DFT results

Co2PdRuSi8 (space group P4/mmm, no. 123), at 2 GPa by DFT-PBE -> lattice constant a 3.784 Å, lattice constant c 11.74 Å, density 5.431 g/cm³, mean distance to the nearest neighbour 2.336 Å, shortest distance from Si to its first shell of neighbours 2.288 Å, longest distance from Si to its first shell of neighbours 2.676 Å